Calculated properties

YSc4In3N8 [Pm], O substituting for N (site 5 of 8), 1 in 16 | r²SCAN+D3(BJ)-ATM | ΔE_sub: -2.3 eV
iridium bismuth antimonide (IrBiSb) [P-1, #2], neutral antimony-on-bismuth antisite defect, 36-site supercell | HSE06 hybrid DFT | calculated width of the largest electronic gap close to EF: 0.378 eV | calculated energy gap between occupied and unoccupied states: 0.378 eV
SrLaAgSeTe2 [Cmcm], neutral Se vacancy, 36-atom cell | DSH | calculated width of the largest electronic gap close to EF: 1.421 eV | calculated energy gap between occupied and unoccupied states: 1.421 eV
MgPtPd4 [Cmmm], (010) surface, 11.6 Å film | MACE-MPA-0 (machine-learned potential) | E_surf: 1.6 J/m²
La8Ag2Al intermetallic [C2/m, #12], (110) facet, film 9.8 angstroms in thickness | r²SCAN+SOC (remark: doubtful: it includes the strain energy of another functional's geometry) | E_surf: 0.9 J/m²
titanium platinum telluride (TiPtTe4) [P-3m1, #164], neutral vacant tellurium site (next to 3 Pt), 24-site supercell | optB88-vdW | density of electronic states g(E) within roughly 0.4 eV on either side of the Fermi level: 0.565 states/eV per atom
V2Pt9Au intermetallic [P4/mmm, #123], neutral vacant platinum site (site 1 of 4), 24-site supercell | DFT (PBEsol) | average outward displacement of the defect's nearest neighbors: -0.008 Å | maximum host-atom displacement: 0.035 Å
Zr2VCo3 [R-3m] | r2SCAN meta-GGA | volume: 14 Å3/atom
Pd8Cu2In intermetallic [C2/m, #12], (100) facet, film 6.6 angstroms in thickness | DFT (PBEsol) | E_surf: 1.9 J/m²
CaZn3Al intermetallic [I4mm, #107], (100) facet, film 8.3 angstroms in thickness | SOGGA | WF: 3.8 eV
Sn4SeTe3 [Cmmm, #65], neutral selenium-on-tellurium antisite defect (site 2 of 2), 32-atom supercell, elemental reference states | SG4 | energy of formation: -0.3 eV
calcium indium iridium germanide (CaIn2Ir4Ge4) [I-42m, #121], (100) facet, film 10.3 angstroms in thickness | r2SCAN meta-GGA | WF: 4.6 eV